low-density amorphous InGaZnO4 (5.53 g/cm³), O atom (bonded to 1 In, 1 Ga and 1 Zn; to 2 In, 1 Ga and 1 Zn without the defect; 2.86 Å from the defect) at interstitial H (charge -1; as a hydroxyl; nearest metals Ga at 2.4 Å, Zn at 2.5 Å, In at 3.1 Å, Ga at 3.4 Å and Zn at 3.6 Å) | DFT-r2SCAN (remark: not checked against measurements; a learned potential made the glass; metals trap two of the electrons, and in HSE06 such forms are almost never as stable as charge +1; includes a lasting rearrangement of the glass; without the cell's charged background, about 0.2 eV higher per unit of positive charge; with the core hole its sign may differ) | initial-state contribution to the O 1s binding energy shift from the average over O atoms in the defect-free film 0.02 eV | initial-state ΔBE(O 1s) vs. the same atom without the defect -0.31 eV
amorphous In-Ga-Zn oxide (In:Ga:Zn = 4:1:1), O atom (bonded to 4 In; 3.27 Å from the defect) at an O vacancy holding one H (charge +1; as H on metal; the missing O was bonded to 2 In and 1 Ga; nearest metals In at 2.0 Å, In at 2.2 Å, Ga at 2.9 Å, In at 3.3 Å and In at 3.9 Å) | DFT-r2SCAN (remark: not checked against measurements; a learned potential made the glass; includes a lasting rearrangement of the glass; without the cell's charged background, about 0.2 eV higher per unit of positive charge; with the core hole its sign may differ) | initial-state contribution to the O 1s binding energy shift from the average over O atoms in the defect-free film 0.21 eV | initial-state ΔBE(O 1s) vs. the same atom without the defect 0.03 eV
amorphous 2:3:1 indium-gallium-zinc oxide, O atom (bonded to 2 Ga and 1 Zn; to 2 Ga and 2 Zn without the defect; 2.59 Å from the defect) at interstitial H (charge -1; as H on metal; nearest metals Zn at 1.6 Å, Ga at 2.6 Å, Ga at 2.7 Å, Ga at 3.1 Å and Ga at 3.1 Å) | DFT-r2SCAN (remark: not checked against measurements; a learned potential made the glass; usually not the lowest form at this charge; without the cell's charged background, about 0.2 eV higher per unit of positive charge; with the core hole its sign may differ) | initial-state contribution to the O 1s binding energy shift from the average over O atoms in the defect-free film 0.10 eV | initial-state ΔBE(O 1s) vs. the same atom without the defect -0.61 eV
a-In-Zn-O (cation ratio In:Zn = 2:1), O atom (bonded to 2 In and 2 Zn; 3.69 Å from the defect) at an O vacancy (charge +2; the missing O was bonded to 3 In and 1 Zn; nearest metals Zn at 1.9 Å, In at 2.1 Å, In at 2.4 Å, In at 2.9 Å and In at 3.3 Å) | DFT-r2SCAN (remark: not checked against measurements; a learned potential made the glass; includes a lasting rearrangement of the glass; without the cell's charged background, about 0.2 eV higher per unit of positive charge; with the core hole its sign may differ) | initial-state contribution to the O 1s binding energy shift from the average over O atoms in the defect-free film 0.31 eV | initial-state ΔBE(O 1s) vs. the same atom without the defect 0.24 eV
amorphous Ga2O3 (a-Ga2O3), O atom (bonded to 3 Ga; 3.75 Å from the defect) at an O vacancy holding one H (charge -1; as H on metal; the missing O was bonded to 3 Ga; nearest metals Ga at 1.7 Å, Ga at 1.9 Å, Ga at 2.2 Å, Ga at 2.7 Å and Ga at 3.2 Å) | DFT-r2SCAN (remark: not checked against measurements; a learned potential made the glass; metals trap two of the electrons, and in HSE06 such forms are almost never as stable as charge +1; without the cell's charged background, about 0.2 eV higher per unit of positive charge; with the core hole its sign may differ) | initial-state contribution to the O 1s binding energy shift from the average over O atoms in the defect-free film -0.46 eV | initial-state ΔBE(O 1s) vs. the same atom without the defect -0.41 eV
a-In-Zn-O (cation ratio In:Zn = 1:2), O atom (bonded to 1 In and 2 Zn; 1.80 Å from the defect) at interstitial H (charge +1; as a hydroxyl; nearest metals Zn at 2.3 Å, In at 2.6 Å, In at 2.8 Å, In at 2.9 Å and Zn at 3.2 Å) | DFT-r2SCAN (remark: not checked against measurements; a learned potential made the glass; without the cell's charged background, about 0.2 eV higher per unit of positive charge; with the core hole its sign may differ) | initial-state contribution to the O 1s binding energy shift from the average over O atoms in the defect-free film 0.21 eV | initial-state ΔBE(O 1s) vs. the same atom without the defect 0.51 eV
a-In-Ga-O (cation ratio In:Ga = 3:1), O atom (neighbours Ga at 1.84 Å (which has 4 O), In at 2.11 Å (5 O), In at 2.21 Å (6 O); 2.57 Å from the defect) at an O vacancy (charge 0; the missing O was bonded to 2 In and 2 Ga; nearest metals Ga at 1.8 Å, In at 1.9 Å, Ga at 2.2 Å, In at 2.7 Å and Ga at 3.3 Å) | DFT-r2SCAN (remark: not checked against measurements; a learned potential made the glass; it may ionize in a larger cell; with the core hole its sign may differ) | initial-state contribution to the O 1s binding energy shift from the average over O atoms in the defect-free film 0.21 eV | initial-state ΔBE(O 1s) vs. the same atom without the defect 0.37 eV
amorphous 1:1:4 indium-gallium-zinc oxide, O atom (bonded to 1 In, 1 Ga and 2 Zn; to 2 In, 1 Ga and 1 Zn without the defect; 2.93 Å from the defect) at an O vacancy holding one H (charge -1; as H on metal; the missing O was bonded to 1 Ga and 3 Zn; nearest metals Ga at 1.7 Å, Zn at 2.0 Å, Zn at 2.5 Å, Zn at 2.6 Å and Zn at 3.3 Å) | DFT-r2SCAN (remark: not checked against measurements; a learned potential made the glass; it may ionize in a larger cell; metals trap two of the electrons, and in HSE06 such forms are almost never as stable as charge +1; includes a lasting rearrangement of the glass; without the cell's charged background, about 0.2 eV higher per unit of positive charge; with the core hole its sign may differ) | initial-state contribution to the O 1s binding energy shift from the average over O atoms in the defect-free film 0.25 eV | initial-state ΔBE(O 1s) vs. the same atom without the defect -0.36 eV
amorphous 4:2:3 indium-gallium-zinc oxide, O atom (bonded to 1 In and 2 Ga; 3.79 Å from the defect) at an O vacancy holding one H (charge +1; as H on metal; the missing O was bonded to 2 In and 1 Zn; nearest metals In at 2.0 Å, Zn at 2.1 Å, In at 2.1 Å, Ga at 3.5 Å and In at 3.5 Å) | DFT-r2SCAN (remark: not checked against measurements; a learned potential made the glass; without the cell's charged background, about 0.2 eV higher per unit of positive charge; with the core hole its sign may differ) | initial-state contribution to the O 1s binding energy shift from the average over O atoms in the defect-free film 0.84 eV | initial-state ΔBE(O 1s) vs. the same atom without the defect 0.04 eV
amorphous 2:2:1 indium-gallium-zinc oxide, O atom (bonded to 2 In, 1 Ga and 1 Zn; 3.14 Å from the defect) at interstitial H (charge +1; as a hydroxyl; nearest metals Zn at 2.3 Å, Zn at 2.5 Å, In at 2.7 Å, Ga at 2.9 Å and Ga at 3.0 Å) | DFT-r2SCAN (remark: not checked against measurements; a learned potential made the glass; includes a lasting rearrangement of the glass; without the cell's charged background, about 0.2 eV higher per unit of positive charge; with the core hole its sign may differ) | initial-state contribution to the O 1s binding energy shift from the average over O atoms in the defect-free film 0.13 eV | initial-state ΔBE(O 1s) vs. the same atom without the defect 0.06 eV
amorphous 1:3:6 indium-gallium-zinc oxide, O atom (bonded to 1 Ga and 3 Zn; 2.95 Å from the defect) at an O vacancy (charge 0; the missing O was bonded to 1 In and 2 Zn; nearest metals Zn at 1.6 Å, Zn at 1.7 Å, In at 1.9 Å, Zn at 3.0 Å and Zn at 3.0 Å) | DFT-r2SCAN (remark: not checked against measurements; a learned potential made the glass; with the core hole its sign may differ) | initial-state contribution to the O 1s binding energy shift from the average over O atoms in the defect-free film 0.59 eV | initial-state ΔBE(O 1s) vs. the same atom without the defect 0.09 eV
amorphous In2O3 (a-In2O3), O atom (bonded to 4 In; 2.70 Å from the defect) at an O vacancy holding two H (charge +2; as one H on metal and a hydroxyl; the missing O was bonded to 4 In; nearest metals In at 2.1 Å, In at 2.5 Å, In at 2.8 Å, In at 2.9 Å and In at 3.5 Å) | DFT-r2SCAN (remark: not checked against measurements; a learned potential made the glass; without the cell's charged background, about 0.2 eV higher per unit of positive charge; with the core hole its sign may differ) | initial-state contribution to the O 1s binding energy shift from the average over O atoms in the defect-free film -0.03 eV | initial-state ΔBE(O 1s) vs. the same atom without the defect -0.15 eV
amorphous 5:1:3 indium-gallium-zinc oxide, O atom (bonded to 4 In; 3.61 Å from the defect) at interstitial H (charge -1; as a hydroxyl; nearest metals Zn at 2.7 Å, In at 2.8 Å, In at 2.8 Å, In at 2.8 Å and Zn at 2.9 Å) | DFT-r2SCAN (remark: not checked against measurements; a learned potential made the glass; it may ionize in a larger cell; metals trap two of the electrons, and in HSE06 such forms are almost never as stable as charge +1; includes a lasting rearrangement of the glass; without the cell's charged background, about 0.2 eV higher per unit of positive charge; with the core hole its sign may differ) | initial-state contribution to the O 1s binding energy shift from the average over O atoms in the defect-free film 0.07 eV | initial-state ΔBE(O 1s) vs. the same atom without the defect 0.25 eV
amorphous 10:1:1 indium-gallium-zinc oxide, O atom (bonded to 3 In and 1 Zn; 1.88 Å from the defect) at an O vacancy (charge +2; the missing O was bonded to 2 In, 1 Ga and 1 Zn; nearest metals Zn at 1.9 Å, In at 2.3 Å, In at 2.5 Å, Ga at 2.5 Å and Ga at 3.6 Å) | DFT-r2SCAN (remark: not checked against measurements; a learned potential made the glass; without the cell's charged background, about 0.2 eV higher per unit of positive charge; with the core hole its sign may differ) | initial-state contribution to the O 1s binding energy shift from the average over O atoms in the defect-free film 0.60 eV | initial-state ΔBE(O 1s) vs. the same atom without the defect 0.44 eV
amorphous 5:1:6 indium-gallium-zinc oxide, O atom (bonded to 3 In; 3.25 Å from the defect) at interstitial H (charge -1; as H on metal; nearest metals Zn at 1.7 Å, Zn at 1.7 Å, Ga at 2.8 Å, Zn at 3.0 Å and In at 3.1 Å) | DFT-r2SCAN (remark: not checked against measurements; a learned potential made the glass; usually not the lowest form at this charge; without the cell's charged background, about 0.2 eV higher per unit of positive charge; with the core hole its sign may differ) | initial-state contribution to the O 1s binding energy shift from the average over O atoms in the defect-free film -0.27 eV | initial-state ΔBE(O 1s) vs. the same atom without the defect -0.23 eV
amorphous 3:1:1 indium-gallium-zinc oxide, O atom (bonded to 2 In and 2 Ga; 3.33 Å from the defect) at interstitial H (charge -1; as H on metal; nearest metals In at 1.8 Å, Zn at 1.9 Å, Ga at 2.7 Å, In at 2.9 Å and In at 3.3 Å) | DFT-r2SCAN (remark: not checked against measurements; a learned potential made the glass; usually not the lowest form at this charge; without the cell's charged background, about 0.2 eV higher per unit of positive charge; with the core hole its sign may differ) | initial-state contribution to the O 1s binding energy shift from the average over O atoms in the defect-free film 0.60 eV | initial-state ΔBE(O 1s) vs. the same atom without the defect 0.07 eV
a-In-Zn-O (cation ratio In:Zn = 1:1), O atom (bonded to 2 In and 2 Zn; 3.10 Å from the defect) at interstitial H (charge -1; as H on metal; nearest metals Zn at 1.7 Å, In at 1.8 Å, Zn at 2.5 Å, In at 2.8 Å and Zn at 3.3 Å) | DFT-r2SCAN (remark: not checked against measurements; a learned potential made the glass; usually not the lowest form at this charge; without the cell's charged background, about 0.2 eV higher per unit of positive charge; with the core hole its sign may differ) | initial-state contribution to the O 1s binding energy shift from the average over O atoms in the defect-free film 0.26 eV | initial-state ΔBE(O 1s) vs. the same atom without the defect 0.07 eV
amorphous In-Ga-Zn oxide (In:Ga:Zn = 1:3:2), O atom (bonded to 1 In, 1 Ga and 1 Zn; 1.85 Å from the defect) at interstitial H (charge -1; as a hydroxyl; nearest metals Zn at 2.5 Å, In at 2.7 Å, Ga at 2.8 Å, In at 2.8 Å and In at 3.0 Å) | DFT-r2SCAN (remark: not checked against measurements; a learned potential made the glass; metals trap two of the electrons, and in HSE06 such forms are almost never as stable as charge +1; includes a lasting rearrangement of the glass; without the cell's charged background, about 0.2 eV higher per unit of positive charge; with the core hole its sign may differ) | initial-state contribution to the O 1s binding energy shift from the average over O atoms in the defect-free film -0.03 eV | initial-state ΔBE(O 1s) vs. the same atom without the defect 0.23 eV
a-Ga-Zn-O (cation ratio Ga:Zn = 1:5), O atom (bonded to 1 Ga and 3 Zn; to 1 Ga and 2 Zn without the defect; 3.54 Å from the defect) at interstitial H (charge -1; as a hydroxyl; nearest metals Ga at 2.4 Å, Zn at 2.5 Å, Zn at 2.5 Å, Zn at 2.6 Å and Zn at 3.0 Å) | DFT-r2SCAN (remark: not checked against measurements; a learned potential made the glass; it may ionize in a larger cell; metals trap two of the electrons, and in HSE06 such forms are almost never as stable as charge +1; includes a lasting rearrangement of the glass; without the cell's charged background, about 0.2 eV higher per unit of positive charge; with the core hole its sign may differ) | initial-state contribution to the O 1s binding energy shift from the average over O atoms in the defect-free film 0.28 eV | initial-state ΔBE(O 1s) vs. the same atom without the defect 0.50 eV
a-In-Ga-O (cation ratio In:Ga = 1:1), O atom (bonded to 3 In and 1 Ga; 2.94 Å from the defect) at an O vacancy holding one H (charge -1; as H on metal; the missing O was bonded to 1 In and 2 Ga; nearest metals Ga at 1.9 Å, Ga at 2.0 Å, In at 2.2 Å, In at 3.1 Å and Ga at 3.2 Å) | DFT-r2SCAN (remark: not checked against measurements; a learned potential made the glass; it may ionize in a larger cell; metals trap two of the electrons, and in HSE06 such forms are almost never as stable as charge +1; without the cell's charged background, about 0.2 eV higher per unit of positive charge; with the core hole its sign may differ) | initial-state contribution to the O 1s binding energy shift from the average over O atoms in the defect-free film -0.52 eV | initial-state ΔBE(O 1s) vs. the same atom without the defect -0.19 eV
a-In-Zn-O (cation ratio In:Zn = 1:3), O atom (bonded to 3 In and 1 Zn; 3.62 Å from the defect) at an O vacancy (charge 0; the missing O was bonded to 1 In and 3 Zn; nearest metals Zn at 1.7 Å, Zn at 1.9 Å, In at 2.2 Å, Zn at 2.4 Å and Zn at 3.1 Å) | DFT-r2SCAN (remark: not checked against measurements; a learned potential made the glass; it may ionize in a larger cell; with the core hole its sign may differ) | initial-state contribution to the O 1s binding energy shift from the average over O atoms in the defect-free film 0.24 eV | initial-state ΔBE(O 1s) vs. the same atom without the defect -0.06 eV
amorphous In-Ga-Zn oxide (In:Ga:Zn = 3:1:2), O atom (bonded to 3 In; 3.97 Å from the defect) at interstitial H (charge -1; as H on metal; nearest metals In at 1.8 Å, In at 2.0 Å, In at 2.8 Å, In at 3.0 Å and In at 3.4 Å) | DFT-r2SCAN (remark: not checked against measurements; a learned potential made the glass; usually not the lowest form at this charge; includes a lasting rearrangement of the glass; without the cell's charged background, about 0.2 eV higher per unit of positive charge; with the core hole its sign may differ) | initial-state contribution to the O 1s binding energy shift from the average over O atoms in the defect-free film -0.53 eV | initial-state ΔBE(O 1s) vs. the same atom without the defect -0.07 eV
amorphous 2:1:1 indium-gallium-zinc oxide, O atom (bonded to 2 Ga and 1 Zn; 2.66 Å from the defect) at interstitial H (charge -1; as H on metal; nearest metals Zn at 1.7 Å, Zn at 1.8 Å, In at 2.1 Å, In at 3.1 Å and In at 3.3 Å) | DFT-r2SCAN (remark: not checked against measurements; a learned potential made the glass; usually not the lowest form at this charge; without the cell's charged background, about 0.2 eV higher per unit of positive charge; with the core hole its sign may differ) | initial-state contribution to the O 1s binding energy shift from the average over O atoms in the defect-free film -0.27 eV | initial-state ΔBE(O 1s) vs. the same atom without the defect -0.30 eV
Mo(110)/a-Al2O3/Mo(110) MIM structure with 6.2 added oxygen atoms per nm², model's only O atom bonded to two Al in the amorphous Al2O3 in a stack | PBEsol on r2SCAN geometries (remark: atoms' shifts narrowly missed their lab check; one small model of the interface; the stack has a lower, rebuilt form; the shift's zero is unsure by a few tenths of an eV) | initial-state O 1s binding-energy shift (relative to the mean line 3 to 5.5 Å from the metal in the amorphous Al2O3) -1.06 eV
a-In-Ga-O (cation ratio In:Ga = 1:5), O atom (bonded to 1 In and 2 Ga; 2.53 Å from the defect) at an O vacancy (charge 0; the missing O was bonded to 3 Ga; nearest metals Ga at 1.4 Å, Ga at 1.5 Å, Ga at 2.3 Å, Ga at 2.7 Å and Ga at 3.4 Å) | DFT-r2SCAN (remark: not checked against measurements; a learned potential made the glass; includes a lasting rearrangement of the glass; with the core hole its sign may differ) | initial-state contribution to the O 1s binding energy shift from the average over O atoms in the defect-free film -0.57 eV | initial-state ΔBE(O 1s) vs. the same atom without the defect 0.29 eV
amorphous 1:2:1 indium-gallium-zinc oxide, O atom (bonded to 2 Ga and 1 Zn; 3.92 Å from the defect) at an O vacancy holding one H (charge +1; as H on metal; the missing O was bonded to 1 In and 2 Ga; nearest metals Ga at 1.8 Å, In at 1.9 Å, Ga at 2.2 Å, Ga at 3.6 Å and Ga at 3.7 Å) | DFT-r2SCAN (remark: not checked against measurements; a learned potential made the glass; includes a lasting rearrangement of the glass; without the cell's charged background, about 0.2 eV higher per unit of positive charge; with the core hole its sign may differ) | initial-state contribution to the O 1s binding energy shift from the average over O atoms in the defect-free film -0.37 eV | initial-state ΔBE(O 1s) vs. the same atom without the defect -0.15 eV